{"compound": "NaCl-type HfC", "system": "at p = 4 GPa", "method": "PBE+SOC", "density of states within about 0.2 eV of the Fermi level [states/eV per atom]": 0.132}